Calculated properties

- FeCo2Sn3 intermetallic in No. 65: PBE density of states within about 0.2 eV of the Fermi level 1.010 states/eV per atom, spin polarisation near the Fermi level -58.72 %, largest spin moment on one atom 1.437 μB
- In2AuSb3 in Imm2: PBEsol density of states within about 0.2 eV of the Fermi level 0.440 states/eV per atom
- rock-salt LaS in Fm-3m: PBE density of states within about 0.2 eV of the Fermi level 0.580 states/eV per atom, mean Fermi velocity 6.880 10⁵ m/s, shear modulus (Hill average) 40.64 GPa, Young's modulus (Hill average) 104.5 GPa, elastic constant C11 194.6 GPa, elastic constant C12 24.16 GPa
- Ge2C3 in R-3m, at 4.5 GPa: rVV10 density of states within about 0.2 eV of the Fermi level 0.167 states/eV per atom